DFT results

Q: What does r2SCAN give for rhombohedral lanthanum rhodium germanide La2Rh3Ge (R-3m) (-4.5% biaxial strain in the (0001) plane)?
A: The lattice constant a is 5.471 Å, the lattice constant c is 12.51 Å, the density is 10.13 g/cm³, the mean distance to the nearest neighbour is 2.756 Å, the shortest distance from La to its first shell of neighbours is 3.038 Å and the longest distance from La to its first shell of neighbours is 3.319 Å.

Task: estimate the r2SCAN result for tetragonal RhPt2Zn intermetallic (I-4m2).
Answer: lattice constant a 3.891 Å, lattice constant c 7.629 Å, density 16.05 g/cm³ and mean distance to the nearest neighbour 2.725 Å